Calculated properties

compound & system & method & remark & surface excess energy per unit area relative to the parent crystal, averaged over both sides [J/m2] & E_rel (reference: bulk monoclinic P21/c) [meV per cation] & abs. face-to-face vacuum-level offset [eV] \\
\hline
a free-standing (010) film of 2 cation layers cut from antipolar orthorhombic (Pbca) HfO2 & indexed on a 10.0 × 5.2 × 5.0 Å cell, bare & HSE06 on r²SCAN+rVV10 geometries & not checked against measurements; the film left that phase as it relaxed, and what it became depends on the search & 1.286 & 1067.4 & 0.00 \\